Hf2ZrGeO8 [C2/m] by DFT (PBEsol) -> average distance from the Ge site to its 8 nearest neighbors 2.133 Å